Simulation summary

formula; symmetry; method; theoretical band gap [eV]
Sr2LaTe3; No. 164; r2SCAN+SOC; 0.00